## zinc-blende CdTe (F-43m), Mn on Cd's site, with the pure elements as reservoirs
rev-vdW-DF2 with HSE06 band edges results
remark: not checked against measurements
formation energy with Fermi level in mid gap: 0.53 eV
most stable charge with Fermi level in mid gap: 0.00 e